Relaxed structures from a DFT study of the reaction H2O → OH* + H* (dissociative adsorption) on bare InAs(110)

They can include metastable forms and reference structures, such as a clean host or a free molecule. Learned potentials proposed many of the starting structures, and made any amorphous part.

A slab (30 As and 30 In atoms), relaxed in r2SCAN+rVV10 with the first 24 atoms held:
60
Lattice="12.9027 0 0 0 12.1648 0 0 0 22.5" pbc="T T F"
As 2.15 1.718 6.001
As 6.451 1.719 6
As 10.752 1.718 6.001
As 2.151 7.801 6
As 6.451 7.801 6
As 10.752 7.801 6
In 0 0.429 6.723
In 4.301 0.43 6.723
In 8.601 0.43 6.723
In 0 6.512 6.723
In 4.301 6.512 6.723
In 8.602 6.512 6.723
In 2.15 3.001 8.326
In 6.451 3 8.326
In 10.753 3.001 8.326
In 2.151 9.083 8.326
In 6.451 9.083 8.326
In 10.752 9.083 8.326
As 0 4.536 8.421
As 4.301 4.535 8.42
As 8.602 4.535 8.42
As 0 10.617 8.421
As 4.301 10.618 8.421
As 8.602 10.618 8.421
As 2.151 1.547 10.561
As 6.454 1.547 10.562
As 10.753 1.545 10.56
In 0 6.077 10.566
In 4.304 6.081 10.563
In 8.599 6.08 10.562
As 2.151 7.629 10.561
As 6.452 7.634 10.565
As 10.753 7.63 10.561
In 0.001 12.16 10.565
In 4.302 12.162 10.563
In 8.602 12.16 10.566
As 0 4.532 12.708
As 4.299 4.538 12.707
As 8.599 4.531 12.703
As 0.002 10.615 12.708
As 4.303 10.616 12.706
As 8.603 10.616 12.708
In 2.152 3 12.797
In 6.447 3 12.798
In 10.751 2.999 12.793
In 2.152 9.084 12.795
In 6.452 9.083 12.804
In 10.754 9.084 12.794
In 4.299 0.429 14.399
In 8.599 0.433 14.398
In 12.9 0.432 14.399
In 4.299 6.512 14.405
In 8.601 6.511 14.393
In 12.899 6.515 14.398
As 2.149 1.718 15.122
As 6.448 1.716 15.124
As 10.75 1.719 15.121
As 2.149 7.801 15.121
As 6.453 7.8 15.125
As 10.749 7.801 15.121

A slab (30 As, 2 H, 30 In and 1 O atoms), relaxed in r2SCAN+rVV10 with the first 24 atoms held:
63
Lattice="12.9027 0 0 0 12.1648 0 0 0 22.5" pbc="T T F"
As 2.15 1.718 6.001
As 6.451 1.719 6
As 10.752 1.718 6.001
As 2.151 7.801 6
As 6.451 7.801 6
As 10.752 7.801 6
In 0 0.429 6.723
In 4.301 0.43 6.723
In 8.601 0.43 6.723
In 0 6.512 6.723
In 4.301 6.512 6.723
In 8.602 6.512 6.723
In 2.15 3.001 8.326
In 6.451 3 8.326
In 10.753 3.001 8.326
In 2.151 9.083 8.326
In 6.451 9.083 8.326
In 10.752 9.083 8.326
As 0 4.536 8.421
As 4.301 4.535 8.42
As 8.602 4.535 8.42
As 0 10.617 8.421
As 4.301 10.618 8.421
As 8.602 10.618 8.421
As 6.456 7.61 10.548
In 0 0 10.566
In 4.297 0.015 10.552
In 8.601 0.001 10.563
As 2.146 1.556 10.567
As 6.454 1.555 10.566
As 10.751 1.555 10.568
In 0.006 6.067 10.572
In 4.297 6.068 10.567
In 8.613 6.071 10.566
As 2.151 7.622 10.558
As 10.76 7.625 10.561
As 0.02 4.523 12.719
As 4.3 4.519 12.709
As 8.595 4.548 12.724
In 6.438 9.093 12.745
As 0.006 10.619 12.708
As 4.299 10.623 12.661
As 8.598 10.618 12.707
In 2.165 2.961 12.84
In 6.454 2.989 12.816
In 10.756 3.015 12.805
In 2.159 9.089 12.781
In 10.754 9.095 12.783
In 0.027 0.424 14.417
In 8.617 0.44 14.399
In 4.267 6.503 14.385
In 8.608 6.542 14.402
In 12.893 6.517 14.394
In 4.339 0.278 14.534
As 6.464 1.709 15.125
As 10.772 1.714 15.123
As 2.139 7.814 15.118
As 6.417 7.814 15.083
As 10.754 7.827 15.124
As 2.192 1.67 15.15
H 5.078 9.983 15.915
O 4.667 10.81 16.236
H 5.252 11.123 16.937

A slab (30 As, 2 H, 30 In and 1 O atoms), relaxed in r2SCAN+rVV10 with the first 24 atoms held:
63
Lattice="12.9027 0 0 0 12.1648 0 0 0 22.5" pbc="T T F"
As 2.15 1.718 6.001
As 6.451 1.719 6
As 10.752 1.718 6.001
As 2.15 7.801 6
As 6.451 7.801 6
As 10.752 7.801 6
In 0 0.429 6.724
In 4.301 0.43 6.723
In 8.601 0.43 6.723
In 0 6.512 6.722
In 4.301 6.512 6.723
In 8.602 6.512 6.723
In 2.15 3.001 8.326
In 6.451 3 8.326
In 10.753 3.001 8.326
In 2.151 9.083 8.326
In 6.451 9.083 8.326
In 10.752 9.083 8.326
As 0 4.536 8.421
As 4.301 4.535 8.42
As 8.602 4.535 8.42
As 0 10.617 8.421
As 4.301 10.618 8.421
As 8.602 10.618 8.421
In 4.301 0.029 10.539
As 2.149 7.608 10.548
As 6.453 7.608 10.548
In 8.605 0.006 10.564
In 12.9 0.006 10.564
As 2.143 1.564 10.57
As 6.459 1.564 10.571
As 10.753 1.566 10.574
In 4.301 6.06 10.572
In 8.604 6.061 10.574
In 12.901 6.062 10.575
As 10.752 7.618 10.562
As 4.301 10.634 12.635
As 0.023 4.537 12.737
As 4.301 4.515 12.723
As 8.579 4.536 12.736
In 2.166 9.101 12.741
In 6.436 9.1 12.742
As 0.003 10.62 12.702
As 8.599 10.62 12.702
In 2.161 2.958 12.85
In 10.753 3.022 12.818
In 10.752 9.095 12.776
In 6.44 2.959 12.85
In 0.002 0.424 14.415
In 8.599 0.424 14.415
In 4.301 6.514 14.383
In 8.613 6.539 14.405
In 12.891 6.54 14.406
In 4.301 0.234 14.567
As 10.752 1.711 15.127
As 2.165 7.833 15.087
As 6.438 7.832 15.087
As 10.752 7.843 15.127
As 2.168 1.659 15.155
As 6.433 1.659 15.155
H 3.534 10.042 16.047
H 5.067 10.043 16.05
O 4.3 10.633 16.161

A slab (30 As, 2 H, 30 In and 1 O atoms), relaxed in r2SCAN+rVV10 with the first 24 atoms held:
63
Lattice="12.9027 0 0 0 12.1648 0 0 0 22.5" pbc="T T F"
As 2.15 1.718 6.001
As 6.451 1.719 6
As 10.752 1.718 6.001
As 2.151 7.801 6
As 6.451 7.801 6
As 10.752 7.801 6
In 0 0.429 6.723
In 4.301 0.43 6.723
In 8.601 0.43 6.723
In 0 6.512 6.723
In 4.301 6.512 6.723
In 8.602 6.512 6.723
In 2.15 3.001 8.326
In 6.451 3 8.326
In 10.753 3.001 8.326
In 2.151 9.083 8.326
In 6.451 9.083 8.326
In 10.752 9.083 8.326
As 0 4.536 8.421
As 4.301 4.535 8.42
As 8.602 4.535 8.42
As 0 10.617 8.421
As 4.301 10.618 8.421
As 8.602 10.618 8.421
As 6.446 1.524 10.53
As 2.144 1.547 10.56
As 10.756 1.55 10.57
In 0.004 6.06 10.572
In 4.292 6.084 10.564
In 8.605 6.084 10.566
As 2.138 7.627 10.557
As 6.45 7.632 10.568
As 10.765 7.621 10.556
In 0.002 12.153 10.576
In 4.28 12.155 10.576
In 8.613 12.163 10.558
In 6.439 3.058 12.677
As 0.032 4.515 12.713
As 4.276 4.543 12.719
As 8.608 4.548 12.723
As 0.013 10.632 12.736
As 8.606 10.576 12.673
As 4.283 10.661 12.718
In 2.173 2.934 12.829
In 10.765 3.017 12.795
In 2.175 9.085 12.785
In 6.396 9.096 12.801
In 10.78 9.073 12.784
In 8.794 0.341 14.381
In 0.011 6.506 14.393
In 4.278 6.531 14.413
In 8.597 6.547 14.403
In 0.025 0.439 14.454
As 6.392 1.346 14.707
In 3.998 12.141 14.892
As 2.136 7.824 15.128
As 6.435 7.813 15.127
As 10.763 7.805 15.116
As 2.124 1.765 15.188
As 10.783 1.759 15.156
H 6.591 2.307 15.858
H 4.728 10.194 16.348
O 4.172 10.963 16.514

A slab (30 As, 2 H, 30 In and 1 O atoms), relaxed in r2SCAN+rVV10 with the first 24 atoms held:
63
Lattice="12.9027 0 0 0 12.1648 0 0 0 22.5" pbc="T T F"
As 2.15 1.718 6.001
As 6.451 1.719 6
As 10.752 1.718 6.001
As 2.151 7.801 6
As 6.451 7.801 6
As 10.752 7.801 6
In 0 0.429 6.723
In 4.301 0.43 6.723
In 8.601 0.43 6.723
In 0 6.512 6.723
In 4.301 6.512 6.723
In 8.602 6.512 6.723
In 2.15 3.001 8.326
In 6.451 3 8.326
In 10.753 3.001 8.326
In 2.151 9.083 8.326
In 6.451 9.083 8.326
In 10.752 9.083 8.326
As 0 4.536 8.421
As 4.301 4.535 8.42
As 8.602 4.535 8.42
As 0 10.617 8.421
As 4.301 10.618 8.421
As 8.602 10.618 8.421
As 6.45 1.522 10.529
As 2.147 1.545 10.557
As 10.762 1.546 10.567
In 0.002 6.057 10.574
In 4.299 6.086 10.563
In 8.602 6.086 10.564
As 2.14 7.62 10.552
As 6.451 7.64 10.577
As 10.764 7.621 10.553
In 0.006 12.15 10.577
In 4.283 12.155 10.576
In 8.615 12.161 10.56
In 6.44 3.061 12.672
As 0.038 4.517 12.718
As 4.278 4.543 12.714
As 8.616 4.539 12.714
As 0.017 10.626 12.735
As 8.605 10.575 12.678
As 4.286 10.661 12.717
In 2.177 2.93 12.827
In 10.774 3.012 12.792
In 2.182 9.085 12.771
In 6.396 9.095 12.822
In 10.78 9.071 12.782
In 8.787 0.338 14.39
In 0.025 0.439 14.447
In 0.01 6.512 14.395
In 4.309 6.526 14.412
In 8.6 6.534 14.396
As 6.391 1.361 14.709
In 4.028 12.143 14.893
As 2.155 7.816 15.111
As 6.456 7.812 15.146
As 10.763 7.803 15.114
As 2.129 1.757 15.181
As 10.783 1.754 15.155
H 6.585 2.323 15.86
H 4.009 10.12 16.435
O 4.398 10.998 16.508

A slab (30 As, 2 H, 30 In and 1 O atoms), relaxed in r2SCAN+rVV10 with the first 24 atoms held:
63
Lattice="12.9027 0 0 0 12.1648 0 0 0 22.5" pbc="T T F"
As 2.15 1.718 6.001
As 6.451 1.719 6
As 10.752 1.718 6.001
As 2.151 7.801 6
As 6.451 7.801 6
As 10.752 7.801 6
In 0 0.429 6.723
In 4.301 0.43 6.723
In 8.601 0.43 6.723
In 0 6.512 6.723
In 4.301 6.512 6.723
In 8.602 6.512 6.723
In 2.15 3.001 8.326
In 6.451 3 8.326
In 10.753 3.001 8.326
In 2.151 9.083 8.326
In 6.451 9.083 8.326
In 10.752 9.083 8.326
As 0 4.536 8.421
As 4.301 4.535 8.42
As 8.602 4.535 8.42
As 0 10.617 8.421
As 4.301 10.618 8.421
As 8.602 10.618 8.421
As 6.446 1.525 10.53
In 8.613 -0.001 10.558
As 10.759 1.548 10.568
As 2.146 1.55 10.562
In 0.003 6.058 10.573
In 4.297 6.084 10.567
In 8.598 6.085 10.565
As 2.139 7.623 10.555
As 6.449 7.639 10.577
As 10.762 7.617 10.554
In 0.004 12.154 10.574
In 4.281 12.157 10.57
In 6.433 3.064 12.674
As 0.035 4.516 12.719
As 8.611 4.54 12.718
As 4.274 4.554 12.732
As 0.011 10.626 12.728
As 8.604 10.574 12.672
As 4.286 10.668 12.709
In 2.176 2.935 12.833
In 10.768 3.015 12.792
In 2.183 9.092 12.773
In 6.392 9.098 12.824
In 10.777 9.068 12.781
In 8.794 0.328 14.387
In 0.017 0.436 14.439
In 0.01 6.514 14.394
In 4.309 6.548 14.427
In 8.589 6.538 14.398
As 6.398 1.354 14.708
In 4.036 12.15 14.885
As 2.145 7.826 15.114
As 10.759 7.8 15.111
As 2.123 1.746 15.185
As 10.781 1.755 15.155
As 6.458 7.83 15.156
H 6.583 2.31 15.864
O 4.478 10.901 16.41
H 3.717 10.391 16.704

A slab (30 As, 2 H, 30 In and 1 O atoms), relaxed in r2SCAN+rVV10 with the first 24 atoms held:
63
Lattice="12.9027 0 0 0 12.1648 0 0 0 22.5" pbc="T T F"
As 2.15 1.718 6.001
As 6.451 1.719 6
As 10.752 1.718 6.001
As 2.15 7.801 6
As 6.451 7.801 6
As 10.752 7.801 6
In 0 0.429 6.724
In 4.301 0.43 6.723
In 8.601 0.43 6.723
In 0 6.512 6.722
In 4.301 6.512 6.723
In 8.602 6.512 6.723
In 2.15 3.001 8.326
In 6.451 3 8.326
In 10.753 3.001 8.326
In 2.151 9.083 8.326
In 6.451 9.083 8.326
In 10.752 9.083 8.326
As 0 4.536 8.421
As 4.301 4.535 8.42
As 8.602 4.535 8.42
As 0 10.617 8.421
As 4.301 10.618 8.421
As 8.602 10.618 8.421
As 6.446 1.526 10.53
In 8.612 -0.001 10.558
As 10.759 1.546 10.566
As 2.148 1.551 10.563
In 0.004 6.06 10.572
In 4.294 6.084 10.569
In 8.6 6.085 10.565
As 2.138 7.626 10.559
As 6.449 7.638 10.576
As 10.763 7.618 10.554
In 0.006 12.154 10.574
In 4.282 12.157 10.569
In 6.429 3.068 12.672
As 0.029 4.512 12.713
As 8.609 4.54 12.717
As 4.274 4.564 12.74
As 0.013 10.626 12.729
As 8.607 10.573 12.67
As 4.289 10.659 12.7
In 2.177 2.945 12.83
In 10.763 3.013 12.788
In 2.181 9.088 12.786
In 6.398 9.094 12.823
In 10.779 9.066 12.784
In 8.789 0.332 14.381
In 0.012 0.436 14.437
In 0.014 6.507 14.389
In 8.586 6.539 14.396
In 4.298 6.561 14.439
As 6.388 1.349 14.699
In 4.008 12.143 14.855
As 2.132 7.832 15.131
As 10.76 7.792 15.109
As 2.117 1.751 15.184
As 10.777 1.755 15.154
As 6.458 7.832 15.158
H 6.572 2.305 15.856
O 4.346 10.769 16.299
H 3.737 10.843 17.039
